DFT results

When ordered Rb0.5K0.5SbS2 (C2) (+0.8% biaxial strain in the (001) plane) is calculated with PET-OMat-S+D3(BJ) (machine-learned potential), the strain-induced change in total energy is 0.436 meV/atom and the average of the two in-plane principal stresses (tension taken as positive) is 0.287 GPa. We ran DFT (r2SCAN) on ordered CaIn1.5Ga0.5Te4 (Pm) (+1.2% biaxial strain in the (010) plane) and found that its strain-induced change in total energy is 1.926 meV/atom and its average of the two in-plane principal stresses (tension taken as positive) is 0.741 GPa. When Ag2CdSiSeTe3 (Cm) (-3.6% biaxial strain in the (100) plane, other dimensions held) is calculated with DFT (r2SCAN), the strain-induced change in total energy is 24.88 meV/atom and the average of the two in-plane principal stresses (tension taken as positive) is -3.744 GPa. When ZnIn2SnO6 (R3) (-1.2% uniaxial strain along [0001]) is calculated with PBEsol+D3, the strain-induced change in total energy is 0.826 meV/atom and the uniaxial stress (tension positive) is -1.860 GPa. When ordered CsBa0.25Sr0.75Bi (I-42m) (+1.6% biaxial strain in the (001) plane) is calculated with PET-OMat-S (machine-learned potential), the strain-induced change in total energy is 1.585 meV/atom and the average of the two in-plane principal stresses (tension taken as positive) is 0.290 GPa. When zinc-blende CdS (+2.25% shear strain between [001] and [110]) is calculated with PET-OMat-S (machine-learned potential), the strain-induced change in total energy is 1.064 meV/atom and the shear stress component is 0.580 GPa. When FrLuSe2 (R-3m) (+0.8% biaxial strain in the (10-10) plane) is calculated with PET-MAD-S 1.6 (machine-learned potential), the strain-induced change in total energy is 1.015 meV/atom and the average of the two in-plane principal stresses (tension taken as positive) is 0.599 GPa. When LiInSSe (I212121) (-1.5% uniaxial strain along [100]) is calculated with PET-MAD-S 1.6 (machine-learned potential), the strain-induced change in total energy is 0.418 meV/atom and the uniaxial stress (tension positive) is -0.367 GPa. We ran PET-OMat-S+D3(BJ) (machine-learned potential) on ordered InP0.25As0.25Sb0.5 (Pmm2) (+1% biaxial strain in the (001) plane, other dimensions held) and found that its strain-induced change in total energy is 2.024 meV/atom and its average of the two in-plane principal stresses (tension taken as positive) is 1.018 GPa. We ran CHGNet 0.3.0 (machine-learned potential) on Li2PtH6 (Fm-3m) (+1.2% biaxial strain in the (001) plane) and found that its strain-induced change in total energy is 0.127 meV/atom and its average of the two in-plane principal stresses (tension taken as positive) is 0.201 GPa. We ran DFT-PBEsol on ordered PbCdS1.5Se0.5 (R-3m) (+2.4% shear strain between [1-100] and [0001]) and found that its strain-induced change in total energy is 1.511 meV/atom and its shear stress component is 0.871 GPa. We ran PBEsol+D3 on CdHg2ZnTe4 (P-4m2) (+2% biaxial strain in the (110) plane, other dimensions held) and found that its strain-induced change in total energy is 7.231 meV/atom and its average of the two in-plane principal stresses (tension taken as positive) is 1.817 GPa.